{"compound": "elementary step SiH2F* → SiHF* + H* on the Ru/Si-terminated (110) surface of RuSi in the CsCl structure type", "method": "r²SCAN+rVV10//rev-vdW-DF2", "remark": "not checked against measurements", "reaction energy for separately adsorbed reactants and products [eV]": 0.31}
{"compound": "V_O plus 2 N replacing 2 neighboring O, near the a-Al2O3/a-InGaZnO4 heterointerface", "system": "2.4 Å into the amorphous InGaZnO4 from interface 1", "method": "HSE06", "remark": "one site in one model; the defect moves or rebonds away from this site", "integrated spin density in charge state +1 [μB]": 1, "largest Hirshfeld-projected spin on any one atom, an N atom, charge state +1 [μB]": 0.74}
{"compound": "SiFI3(a) → SiFI2(a) + I(a) on the Si-terminated (112) face of the tetragonal polymorph of WSi2", "method": "optB88-vdW//rev-vdW-DF2", "remark": "the same calculation in rev-vdW-DF2 missed its lab check; the saddle is mainly another motion than the bond's breaking", "Ea from the adsorbed reactant [eV]": 0.24, "apparent activation barrier, referenced to the gas-phase reactant [eV]": -0.62}
{"compound": "B-for-Si substitution at the (101) twin boundary of MnP-structure NiSi", "system": "0.99 solute atoms per nm²", "method": "PBEsol + Landauer transport", "remark": "the same calculation in r2SCAN missed its lab check on pure metals' clean boundaries; a lower structure may exist; may not be converged", "ΔRA relative to the clean boundary [fΩ m²]": 0.14, "Sharvin-corrected specific resistance [fΩ m²]": 1.75, "electron reflection coefficient R (mean) [%]": 52.5, "Landauer conductance per unit cross-sectional area [×10¹⁵ S/m²]": 0.3002}
{"compound": "alpha-Al2O3", "space_group": "R-3c", "system": "interstitial C, charge +3, spin 1/2, about C1 symmetry, nucleus: Al with 6 O at 1.75 to 2.17 Å, 2.43 Å from the atom with the most spin", "method": "HSE06", "remark": "a lower, rearranged state exists; the isotropic part lacks core polarization", "isotropic ²⁷Al HFCC [MHz]": 16.3, "²⁷Al dipolar hyperfine coupling b (A∥ = a_iso + 2b) [MHz]": 1.40}
{"compound": "amorphous GaZnO_x (Ga/Zn = 5/1)", "system": "O atom (bonded to 3 Ga; 2.94 Å from the defect) at interstitial H (charge -1; as H on metal; nearest metals Ga at 1.6 Å, Ga at 2.1 Å, Ga at 3.0 Å, Ga at 3.1 Å and Zn at 3.3 Å)", "method": "HSE06 on r²SCAN geometries", "remark": "such values missed their lab check; a learned potential made the glass; usually not the lowest form at this charge; includes a lasting rearrangement of the glass", "oxygen-17 quadrupolar coupling C_Q [MHz]": 5.87}
{"compound": "adlayer of atomic Mo on Mo/N-terminated β-Mo2N(001)", "system": "1.08 nm² cell", "method": "RPBE//rev-vdW-DF2", "remark": "not checked against measurements; the surface itself rearranges; at best metastable in rev-vdW-DF2; lies above a mixture of thinner and denser layers in rev-vdW-DF2", "E_f per adsorbate at 9.3 nm⁻² (average, referenced to bulk Mo) [eV]": 1.00}
{"compound": "gas-phase ligand exchange Pt(MeCp)(CH3)3 + SiH3N(CH3)2 → Pt(N(CH3)2)(MeCp)(CH3)2 + SiH3CH3", "method": "transition-state theory with Eckart tunneling on PW6B95-D3(BJ)//ωB97X-D3(BJ)", "remark": "not checked against measurements", "log10 k_HPL at 100 °C (k in cm³/molecule/s)": -43.3, "log10 k_HPL at 200 °C (k in cm³/molecule/s)": -37.9, "log10 k_HPL at 300 °C (k in cm³/molecule/s)": -34.3, "log10 k_HPL at 400 °C (k in cm³/molecule/s)": -31.7}
{"compound": "amorphous InGaZnO_x (In/Ga/Zn molar ratio 3/1/2)", "system": "O atom (bonded to 1 In, 1 Ga and 2 Zn; 2.89 Å from the defect) at an O vacancy holding one H (charge +1; as H on metal; the missing O was bonded to 2 In, 1 Ga and 1 Zn; nearest metals Zn at 2.0 Å, In at 2.1 Å, Ga at 2.3 Å, In at 2.5 Å and Zn at 3.2 Å)", "method": "r²SCAN", "remark": "not checked against measurements; a learned potential made the glass; without the cell's charged background, about 0.2 eV higher per unit of positive charge; with the core hole its sign may differ", "O 1s binding energy shift without final-state effects, relative to the O average in the defect-free film [eV]": 0.87, "defect-induced initial-state shift in the O 1s binding energy of the same atom [eV]": 0.12}
{"compound": "trifluoroacetylacetone (enol) adsorbed on bare RuAl(110)", "system": "coverage 1.00 per nm², intact", "method": "r²SCAN+rVV10", "d_min(O_ads-Ru_surf) [Å]": 2.24, "d_min(C_ads-Ru_surf) [Å]": 2.13, "d_min(O_ads-Al_surf) [Å]": 1.85}
{"compound": "Al0.83Sc0.17N:Y (2.08 cat%), layered hexagonal structure with the layers fixed flat", "system": "stress-free, one quasi-random Al39Sc8YN48 cell", "method": "HSE06 on r²SCAN+rVV10 geometries", "remark": "not checked against measurements", "E − Ewz [meV per formula unit]": 143.5}
{"compound": "atomic N adsorbed on α-cristobalite SiO2(101) with 2.4 OSiMe3 and 2.4 OH per nm²", "system": "coverage 0.61 per nm², reacted: CH3N (with CH3 from the surface, on Si)", "method": "rev-vdW-DF2//r²SCAN+rVV10", "remark": "not checked against measurements; one of several forms of this termination; other products may be lower", "reactive chemisorption energy, gas-phase reference (negative = exothermic) [eV]": -3.91}
{"compound": "cubic diamond (C)", "system": "substitutional Re impurity (ReC), charge -1, no free-carrier scattering, 1e20 defects/cm³", "method": "PBEsol (partly with r²SCAN force constants) + T-matrix and Boltzmann transport", "remark": "the same calculation in r2SCAN missed its lab check on dopants that give free carriers; from a small supercell, whose images affect the defect strongly", "average mass-only phonon-defect scattering rate at 4 THz [ns⁻¹]": 31, "average mass-only phonon-defect scattering rate at 6 THz [ns⁻¹]": 1500, "average mass-only phonon-defect scattering rate at 8 THz [ns⁻¹]": 210, "average mass-only phonon-defect scattering rate at 12 THz [ns⁻¹]": 71, "average mass-only phonon-defect scattering rate at 16 THz [ns⁻¹]": 54, "average mass-only phonon-defect scattering rate at 24 THz [ns⁻¹]": 80}
{"compound": "Al(N(CH3)2)Cl2* → AlCl2* + N(CH3)2* on the Al-terminated Al3Ta(110) surface", "method": "harmonic transition-state theory on rev-vdW-DF2", "remark": "this method missed its lab check on barriers", "lg(k_fwd/s⁻¹) at 200 °C": 1.6, "lg(k_fwd/s⁻¹) at 300 °C": 3.7, "lg(k_fwd/s⁻¹) at 400 °C": 5.2, "log10 of the reverse rate coefficient in s⁻¹ per surface site at 300 °C, for unit coverages of the reacting species": 8.5, "base-10 logarithm of the reactive sticking coefficient at 300 °C": 0.0}
{"compound": "InGaZnO4 (amorphous)", "system": "O atom (bonded to 1 In, 1 Ga and 1 Zn; 3.48 Å from the defect) at interstitial H (charge +1; as a hydroxyl; nearest metals Zn at 2.3 Å, In at 2.5 Å, In at 2.6 Å, Ga at 2.8 Å and Zn at 3.0 Å)", "method": "r²SCAN", "remark": "not checked against measurements; a learned potential made the glass; without the cell's charged background, about 0.2 eV higher per unit of positive charge; with the core hole its sign may differ", "O 1s binding energy shift without final-state effects, relative to the O average in the defect-free film [eV]": 0.03, "defect-induced initial-state shift in the O 1s binding energy of the same atom [eV]": 0.04}
{"compound": "Al-terminated (001) surface of θ-CuAl2 with one first-layer Al atom replaced by H", "system": "H sits at the side of the vacancy, whose formation is included", "method": "rev-vdW-DF2", "remark": "this method missed its lab check on pure metals; metastable, as the impurity lies lower away from the site", "substitution energy (H taken from gaseous ½ H2, Al returned to solid Al) [eV]": 0.39, "segregation energy ΔE_seg referenced to a like site 4.7 Å beneath the surface (negative values favour this site) [eV]": -0.94}
{"compound": "Ir(111), with a quarter layer of O in fcc hollows (2×2)", "system": "O atom (in OH; bonded to H, and to Ir of the surface) of reacted EtCOOH (split into C3H5O (on Ir and O) and OH (on Ir)), coverage 0.98 per nm²", "method": "RPBE ΔSCF on r²SCAN+rVV10 geometries", "remark": "not checked against measurements; other products may be lower", "core-level O 1s binding-energy shift (relative to O bonded to H and C in gaseous EtCOOH, after adding the adsorbate-free surface's work function) [eV]": -4.71}
{"compound": "gas-phase dissociation HNEt2⁺ → CH3CH2NHCH2 + CH3⁺", "system": "parent molecule: diethylamine", "method": "ωB97M-V//ωB97X-D3(BJ)", "remark": "not checked against measurements", "energy of dissociation at 0 K [eV]": 5.24}
{"compound": "1L-In2S3 (α-In2Se3 type)", "system": "in a form with sixfold metals and the middle anion moved along a lattice vector, on its own relaxed lattice", "method": "r²SCAN", "remark": "not checked against measurements", "energy relative to the polar phase [meV per 5-atom cell]": -7.16}
{"compound": "YPtGe", "space_group": "Pnma", "system": "r2SCAN structure, axes b < a < c", "method": "PBEsol + Boltzmann transport with a constant mean free path", "remark": "the same calculation in r2SCAN missed its lab check; so anisotropic that a polycrystal's value can lie far from the mean", "apparent carrier density 1/(e·abs(⟨RH⟩)) at 295 K [×10²² cm⁻³]": 3.17, "Hall mobility per nm of mean free path at 295 K [cm²/Vs]": 1.14}
{"compound": "the gas-phase reaction Mg(NHtBu)2 → Mg(NHtBu) + NHtBu", "method": "a collision-limit estimate on ωB97M(2)//PBE0-D3(BJ)", "remark": "not checked against measurements", "log10 of an upper bound on the high-pressure rate constant in s⁻¹ at 200 °C": -15.6, "log10 of an upper bound on the high-pressure rate constant in s⁻¹ at 300 °C": -9.4, "log10 of an upper bound on the high-pressure rate constant in s⁻¹ at 400 °C": -5.0}
{"compound": "WZ GaN(0001) between (0001)-oriented zirconium plates with no voltage across them", "system": "8 cation planes thick, hcp Zr strained to fit the film, single domain", "method": "r²SCAN+rVV10", "remark": "not checked against measurements", "avg. out-of-plane polar cation–anion offset (bulk) [Å]": 0.64}
{"compound": "gas-phase protolysis Ni(tmeda)Cl2 + HI → Ni(tmeda)ClI + HCl", "system": "tmeda: tetramethylethylenediamine", "method": "transition-state theory with Eckart tunneling on r²SCAN-D4//ωB97X-D3(BJ)", "remark": "the same calculation in ωB97M-V missed its lab check on rates", "log10 k_HPL at 100 °C (k in cm³/molecule/s)": -11.3, "log10 k_HPL at 200 °C (k in cm³/molecule/s)": -11.9, "log10 k_HPL at 300 °C (k in cm³/molecule/s)": -12.2, "log10 k_HPL at 400 °C (k in cm³/molecule/s)": -12.4}
{"compound": "NiCl2(10-14)", "system": "reaction Ni* + 2 Cl* + PMe3(g) → Ni vacancy + NiCl2(PMe3)(g) at a top Ni atom (originally bonded to 5 Cl), 1.44 nm² cell", "method": "r²SCAN+rVV10", "remark": "not checked against measurements; a structure isn't fully relaxed; another spin state is close in energy", "overall ΔE per removed atom [eV]": 1.70}
{"compound": "Si2N2O", "space_group": "Cmc21", "system": "vacancy of N, charge -2, spin 1/2, about C1 symmetry, nucleus: Si with 1 O at 1.64 Å and 3 N at 1.68 to 1.75 Å, 3.24 Å from the atom with the most spin", "method": "r²SCAN on HSE06 geometries", "remark": "the isotropic part lacks core polarization", "²⁹Si isotropic hyperfine coupling constant [MHz]": -64.0, "silicon-29 dipolar hyperfine coupling constant (A∥ − A_iso)/2 [MHz]": -3.08}
{"compound": "O impurity at the Sigma 3 (112) symmetric tilt boundary about [1-10] in bcc W", "system": "most stable site, one solute atom per 0.74 nm²", "method": "r²SCAN", "r_min(O–W) measured from the solute [Å]": 2.03, "atoms-in-molecules (AIM) charge of the O solute atom [e]": -1.34, "volume of the Voronoi polyhedron around the O solute [Å3]": 10.0}
{"compound": "the reaction Al(Me-amd)(CH3)2* → Al(Me-amd)(CH3)* + CH3* on Ru(0001)", "system": "Me-amd: N,N'-dimethylacetamidinate", "method": "harmonic transition-state theory on optB88-vdW//rev-vdW-DF2", "remark": "the same calculation in rev-vdW-DF2 missed its lab check on barriers; a bond is so stretched that an adsorbate may be little more than its pieces", "lg(k_fwd/s⁻¹) at 200 °C": 12.4, "lg(k_fwd/s⁻¹) at 300 °C": 12.5, "lg(k_fwd/s⁻¹) at 400 °C": 12.5}
{"compound": "gaseous SeHMe", "system": "name: hydrido(methyl)selenium", "method": "PBE0-D3(BJ)//ωB97X-D3(BJ)", "remark": "not checked against measurements", "adiabatic ionisation energy [eV]": 8.85}
{"compound": "amorphous Ta2O5 surface bearing 4.7 OH groups per nm²", "system": "reaction O-H* + Ru(C6H6)(chd) → O-Ru(C6H6)(chd·H)* (Ru(C6H6)(chd) = (benzene)(1,3-cyclohexadiene)ruthenium), 1.27 nm² cell", "method": "r²SCAN+rVV10", "remark": "one patch of a glass that a learned potential made; the path runs on past a lower product; the slab has a lower form", "H–C bond length of the newly formed bond in the product [Å]": 1.09, "Ru–O bond length of the newly formed bond in the product [Å]": 2.31}
{"compound": "gas-phase dissociative electron attachment e⁻ + MeOCH2CH2OMe → CH3OCH2CH2O⁻ + CH3", "system": "parent molecule: 1,2-dimethoxyethane", "method": "PBE0-D3(BJ)//ωB97X-D3(BJ)", "remark": "not checked against measurements", "0 K thermochemical limit for the reaction [eV]": 1.60}
{"compound": "the reaction Mo((CH3)3CN)2(N(CH3)2)2* → Mo(CH3C(CH2)(CH3)N)((CH3)3CN)(N(CH3)2)2* + H* on Si-terminated Mo3Si(110)", "method": "RPBE//rev-vdW-DF2", "remark": "the reactant is unbound in this method, so this means little", "Ea from the adsorbed reactant [eV]": 1.64}
{"compound": "in-plane Se divacancy in free-standing monolayer GaSe", "method": "rev-vdW-DF2", "remark": "not checked against measurements", "neutral defect formation energy relative to bulk Se [eV]": 4.78, "formation energy at q = 0 under gallium-rich conditions [eV]": 2.66, "formation energy at q = 0 under selenium-rich conditions [eV]": 4.78}